Simulation summary

Ni2InSb (P-6m2) was studied in r2SCAN+rVV10, where its heat of formation equals -0.22 eV/atom.

Within r2SCAN+rVV10, GeSb4Se7 (P-3m1) is found to have a volume of 26.2 Å³ per atom.

hexagonal MgZnO2 (P-6m2, No. 187) (under biaxial strain of +2% in the (10-10) plane) was studied in PET-OMat-S+D3(BJ) (machine-learned potential), where its volume equals 11.5 Å³ per atom.

Within SCAN+rVV10, orthorhombic BaAgAl2Si (Imm2, No. 44) (remark: doubtful: it includes the strain energy of another functional's geometry) is found to have a heat of formation of -0.33 eV/atom.

trigonal Ba3S2Te (P-3m1, No. 164) was studied in PBEsol+D3(BJ), where its Debye temperature (elastic) equals 228.7 K.

Within vdW-DF, cubic TiAuZn2 (F-43m, No. 216) is found to have a DOS within ~0.2 eV of EF of 0.553 states/eV per atom and an average electron speed at the Fermi level of 3.676 10⁵ m/s.

monoclinic AlIn3P3Sb (Pm, No. 6) (uniaxially strained by -2.4% along [100]) was studied in PET-MAD-S 1.6 (machine-learned potential), where its volume equals 26.1 Å³ per atom.

Within DFT (PBEsol), tetragonal TaNb2P3 (I4_1md, No. 109) is found to have a Hill shear modulus of 116.1 GPa, an isotropic Young's modulus in the Voigt–Reuss–Hill (VRH) scheme of 293.5 GPa, an elastic stiffness constant C11 of 353.8 GPa, an elastic stiffness constant C12 of 172.6 GPa, an elastic stiffness constant C13 of 139.1 GPa and an elastic stiffness constant C33 of 281.6 GPa.

Within DFT (PBEsol), Sc2TiB6 (P6/mmm) (remark: without LO-TO splitting) is found to have a top zone-centre optical mode of 863 cm⁻¹.

Within DFT (PBEsol), orthorhombic K3RbBr4 (Cmmm, No. 65) is found to have an effective mass of electrons of 0.37 m0.

Within AM05, cubic MgCuP (F-43m, No. 216) is found to have a direction-averaged hole mass mh (harmonic mean) of 0.209 m0.

GaAl4As2P3 (I-4m2) was studied in TPSS, where its volume equals 21.7 Å³ per atom.

monoclinic Cd2Ge2PAs3 (C2, No. 5) was studied in DFT (r2SCAN) (remark: without LO-TO splitting), where its top zone-centre optical mode equals 354 cm⁻¹.

hexagonal Ti2VC (P6_3/mmc, No. 194) was studied in PBEsol+SOC, where its DOS within ~0.2 eV of EF equals 1.119 states/eV per atom.

tetragonal ZnAlBS4 (I-4, No. 82) was studied in OFR2, where its volume equals 18.4 Å³ per atom.

tetragonal MgLaIrGe2 (I-4m2, No. 119) was studied in DFT (r2SCAN), where its intrinsic resistivity at 300 K equals 32.7 μΩ·cm.

monoclinic Sr6Te4SSe (C2/m, No. 12) was studied in r2SCAN+D3(BJ)-ATM, where its heat of formation equals -2.17 eV/atom.

Within hybrid DFT (HSE06), trigonal BaAl2H2 (P-3m1, No. 164) is found to have a volume of 18.4 Å³ per atom.

Within PET-OMat-S (machine-learned potential), tetragonal AgHg2GaSe4 (I-42m, No. 121) (remark: without LO-TO splitting) is found to have a top zone-centre optical mode of 216 cm⁻¹.

trigonal BaSrIn4O8 (P-31m, No. 162) was studied in DFT (PBEsol) (remark: doubtful), where its average ε∞ equals 4.245 and its polarization-averaged long-wavelength refractive index equals 2.060.

Within DFT (PBEsol), B19 VPt is found to have a λe-ph of 0.457 and an average distance an electron travels between collisions at 300 K of 5.049 nm.

Within PET-MAD-S 1.6 (machine-learned potential), tetragonal PtS (P4_2/mmc, No. 131) (under biaxial strain of -1.5% in the (100) plane) (remark: without LO-TO splitting) is found to have a top zone-centre optical mode of 496 cm⁻¹.

orthorhombic YIn2GaN4 (Pmm2, No. 25) was studied in DFT (r2SCAN) (remark: without LO-TO splitting), where its top zone-centre optical mode equals 645 cm⁻¹.

Within GW (G0W0@r2SCAN), monoclinic Mg3Zn2S5 (C2/m, No. 12) is found to have a calculated electronic band gap of 2.53 eV.

Within MACE-MPA-0 (machine-learned potential), orthorhombic Ba2YAlO5 (Imma, No. 74) (constrained to the Ba2InAlO5 lattice) (remark: without LO-TO splitting) is found to have a top zone-centre optical mode of 777 cm⁻¹.

Within DD-r2SCANH, TlHF2 (R-3m) (-0.5% uniaxial strain along [0001]) is found to have a calculated electronic band gap of 6.81 eV.

Within HSE06+D3(BJ), Sr2H4SeS3 (Cm) is found to have a direction-averaged hole mass mh (harmonic mean) of 0.834 m0, a maximum phonon frequency at Γ (simulation cell) of 2713 cm⁻¹ and a ΔH_mix relative to SrH2S2 (P-3m1) and SrH2Se2 (P-3m1) of 1.350 meV per atom.

Within MACE-MPA-0 (machine-learned potential), monoclinic Cu2GaAlTe2Se2 (C2, No. 5) is found to have a Hill shear modulus of 22.73 GPa, an isotropic Young's modulus in the Voigt–Reuss–Hill (VRH) scheme of 59.39 GPa, a Hill-averaged Poisson ratio of 0.306, a polycrystalline longitudinal sound velocity of 3.949 km/s, a transverse sound velocity vt of the polycrystalline aggregate of 2.087 km/s and a Debye temperature (elastic) of 236.5 K.

Ba2ScAuO6 (Fm-3m) was studied in DFT (r2SCAN) (remark: without LO-TO splitting), where its top zone-centre optical mode equals 716 cm⁻¹.

tetragonal CoRh2Pt (I-4m2, No. 119) (constrained to the RuRh2Pt lattice) was studied in TPSS, where its net spin moment equals 0.64 Bohr magnetons per atom.

Within DFT (PBEsol), tetragonal ScTaAg (P4/nmm, No. 129) is found to have a volume of 18.6 Å³ per atom.

Within DFT (PBEsol), monoclinic Sr4Cd3AgIn4 (Pm, No. 6) is found to have an incompressibility of 42 GPa.